Computed values

- monoclinic La1 O6 Ru1 Sr1 Zn1 (space group #7): r2SCAN shear modulus 62 GPa, Young's modulus 164 GPa
- alpha-tricalcium dinitride, (111)-oriented surface: r²SCAN+rVV10 surface energy 0.89 J/m²
- monoclinic Ag2 S4 Si1 Zn1 (space group #7), bands: hse06, direction: fastest, kelvin: 300, field: 100, length: 50, mass: 0.25: ensemble Monte Carlo (on r²SCAN's valleys corrected by HSE06, with an input set by hand) (remark: with an input chosen by hand) maximum drift velocity of electrons 1.51 10⁷ cm/s, field at which electrons reach 90% of their maximum velocity 72 kV/cm, field at the electrons' peak velocity 96 kV/cm, fall of the electrons' velocity between the field of its maximum and twice that field 33 %, drift velocity of electrons at 100 kV/cm 1.51 10⁷ cm/s, mean energy of electrons at 100 kV/cm 0.338 eV
- monoclinic Ca1 N2 Si2 Sr2 (space group #11), (101)-oriented surface: r2SCAN surface energy 0.93 J/m²
- cubic Mg3 N1 Sb1 (space group #221): TASK calculated excess of the least direct gap over the band gap in TASK 0.00 eV
- rhombohedral ordered CdTe0.75S0.25 (space group #160): r2SCAN density 5.50 g/cm³, energy above competing phases 38 meV/atom, cohesive energy 2.35 eV/atom
- orthorhombic bismuth telluride (Bi3Te) (space group #47): LDA volume 32.2 Å³ per atom
- monoclinic Ni-Ir compound Ni5Ir (space group #12): r2SCAN volume 11.3 Å³ per atom
- rhombohedral nickel platinum fluoride (NiPtF6) (space group #148), temperature: 300, mass of: Pt, mass: 95.6: Boltzmann equation in r²SCAN, with Pt's mass set to 95.6 (remark: without scattering by spins) mean lattice thermal conductivity at 300 K by the Boltzmann equation in r2SCAN, with one element's mass changed 12.43 W/(m K), lattice thermal conductivity in its best direction at 300 K by the Boltzmann equation in r2SCAN, with one element's mass changed 15.73 W/(m K), lattice thermal conductivity in its worst direction at 300 K by the Boltzmann equation in r2SCAN, with one element's mass changed 10.78 W/(m K), ratio of the best direction's lattice thermal conductivity to the worst's at 300 K by the Boltzmann equation in r2SCAN, with one element's mass changed 1.46, mean lattice thermal conductivity with one isotope of each element at 300 K by the Boltzmann equation in r2SCAN, with one element's mass changed 12.48 W/(m K), lattice thermal conductivity along a at 300 K by the Boltzmann equation in r2SCAN, with one element's mass changed 10.78 W/(m K)
- tetragonal scandium zirconium arsenide (ScZrAs2) (space group #141), temperature: 300: self-consistent phonons (a learned potential corrected by r²SCAN, on DFT's structure as the potential relaxed it when warm) lowest static frequency in the superlattice at 300 K by SCPH in a potential corrected to r2SCAN 39 cm⁻¹, static frequency of the softest mode that doubles the cell at 300 K by SCPH in a potential corrected to r2SCAN 71 cm⁻¹, static frequency of the lowest optical mode at Γ at 300 K by SCPH in a potential corrected to r2SCAN 98 cm⁻¹, anharmonicity σ, with zero-point motion, at 300 K by SCPH in a potential corrected to r2SCAN 0.18, volume at 300 K by SCPH in a potential corrected to r2SCAN 20.52 Å³ per atom, vibrational free energy at 300 K by SCPH in a potential corrected to r2SCAN -14.5 meV per atom
- Zr4Ru (space group I4/m), (210) surface: r2SCAN work function 4.02 eV
- monoclinic La1 Mg1 O6 Ru1 Sr1 (space group #7): r2SCAN density 6.07 g/cm³, energy above competing phases -21 meV/atom, cohesive energy 5.77 eV/atom
- tetragonal magnesium iron gallium oxide (MgFeGaO4) (space group #91): r2SCAN largest atomic moment 3.92 μB, magnetisation 0.00 T, lead of parallel spins over the best other order -14 meV per magnetic atom
- cubic Mg-Pt compound MgPt7 (space group #225): the Boltzmann equation for a metal (on r²SCAN's electron-phonon coupling, with PBEsol's spin-orbit correction) mean free path of electrons at 300 K in r2SCAN, with any correction for spin-orbit coupling 5.4 nm, phonon-limited resistivity at 300 K in r2SCAN, with any correction for spin-orbit coupling 16.64 μΩ cm, resistivity at 300 K of a square wire 8 nm wide in r2SCAN, with any correction for spin-orbit coupling 26.6 μΩ cm, Drude lifetime of the electrons at 300 K in r2SCAN, with any correction for spin-orbit coupling 9.1 fs, ratio of the highest to the lowest resistivity by direction in r2SCAN, with any correction for spin-orbit coupling 1.00, phonon-limited resistivity at 300 K along the best direction in r2SCAN, with any correction for spin-orbit coupling 16.64 μΩ cm
- trigonal titanium niobium oxide (Ti2NbO6) (space group #162), (21-31)-oriented surface: r2SCAN surface energy 1.00 J/m²
- SrMgPd (space group Pnma): r²SCAN, for the best-conducting or the mean polarisation energy of the lowest plasmon for the best-conducting or the mean polarisation 6.98 eV
- tetragonal mercury beryllium sulfide (HgBeS2) (space group #122): HSE06 calculated least direct gap 2.53 eV, density 5.94 g/cm³, energy above competing phases 39 meV/atom
- tetragonal Ag-In compound Ag2In (space group #136): r2SCAN net moment 0.00 μB per atom
- triclinic barium platinum oxide (Ba4Pt3O9) (space group #1): r²SCAN0, of the electrons alone, at long wavelengths birefringence 0.300, refractive index 2.098
- trigonal Tl2WO4 (thallous tungstate) (space group #164): r²SCAN+rVV10 net moment 0.00 μB per atom
- monoclinic Ag2 Ge1 Hg1 S1 Se3 (space group #8): r²SCANh net moment 0.00 μB per atom
- Zr4Zn2O (space group C2/m): a learned potential, harmonic, on a structure that the potential relaxed and DFT didn't lowest optical phonon at Γ (negative if imaginary) by a learned potential 107 cm⁻¹, highest phonon at Γ without the LO shift by a learned potential 477 cm⁻¹, lowest phonon among the waves that double the cell (negative if imaginary) by a learned potential 51 cm⁻¹, most imaginary phonon (negative, or 0 if there is none) by a learned potential 0 cm⁻¹, top of the phonon spectrum by a learned potential 477 cm⁻¹, mean phonon frequency by a learned potential 193 cm⁻¹
- tetragonal Mg-Zr-Ag compound MgZrAg (space group #129): r²SCAN, with independent particles film's extinction coefficient k at 193 nm 1.83, film's refractive index n at 193 nm 1.09, thickness for an optical density of 3 at 193 nm 61 nm
- cubic calcium tantalum oxide (Ca4Ta6O19) (space group #197): r²SCAN+rVV10 net moment 0.00 μB per atom
- rhombohedral yttrium gallium oxide (YGaO3) (space group #148): r2SCAN bulk modulus 179 GPa
- tetragonal tungsten silicide (W2Si) (space group #140): r2SCAN density 15.22 g/cm³, energy above competing phases 22 meV/atom, cohesive energy 7.01 eV/atom, states at Fermi level 0.54 per eV per atom
- PtGeS (space group Pca21): ensemble Monte Carlo (on r²SCAN's valleys corrected by HSE06) (remark: with couplings borrowed from higher states) fall of the electrons' velocity between the field of its maximum and twice that field 15 %, maximum drift velocity of electrons 1.02 10⁷ cm/s, field at which electrons reach 90% of their maximum velocity 12 kV/cm, electron mobility along the field by Monte Carlo 1100 cm²/(V s), mean energy of electrons at 100 kV/cm 0.324 eV, mean velocity of electrons over their first 50 nm at 100 kV/cm 1.40 10⁷ cm/s
- Ni2AlGe3 (space group P-4m2): PBEsol volume 14.8 Å³ per atom
- cubic ordered Ga0.25Al0.75 (space group #221): r²SCAN+rVV10 energy of formation 0.05 eV per atom
- rhombohedral potassium tantalum oxide (K2Ta4O11) (space group #167): r²SCANh calculated band gap 4.71 eV
- Mo4FeB3 (space group I4/mcm), (112) surface: r2SCAN surface energy 3.25 J/m²
- tetragonal sodium neodymium molybdenum oxide (NaNdMo2O8) (space group #82): HSE06 lattice thermal conductivity in its best direction at 300 K by the Boltzmann equation in HSE06 2.39 W/(m K)